DFT results

compound & symmetry & system & method & result \\
\hline
Pd-Cu compound PdCu₅ & P-62m & - & RPA@r²SCAN & formation energy -0.08 eV/atom \\
Ni-Cu compound NiCu₄ & I4/mmm & - & GGA-PBEsol & volume 11.1 Å³/atom \\
SrLa3Te4 & Cmmm & - & TM & density of states within about 0.2 eV of the Fermi level 0.592 states/eV per atom \\
Sc2Al3SiGe & P-1 & - & GGA-PBEsol & density of states within about 0.4 eV of the Fermi level 0.305 states/eV per atom \\
TaTi3P4 & C2 & at 8 GPa & GGA-PBEsol & volume 14.5 Å³/atom \\
C₂N₂Te & Cmce & pressurized to 3 GPa & HSE06+D3 & volume 18.8 Å³/atom \\
Cd-Pb compound Cd₂Pb & Fm-3m & lattice fixed to that of Mg₂Pb & r²SCAN+D3(BJ) & calculated band gap 0.00 eV \\
palladium nickel tin antimonide Pd₃NiSn₂Sb₆ & R-3 & +1% equibiaxial strain in (10-10) & r²SCAN & density of states within about 0.4 eV of the Fermi level 0.404 states/eV per atom; energy relative to the unstrained cell 1.388 meV/atom; mean in-plane stress, positive in tension 0.981 GPa \\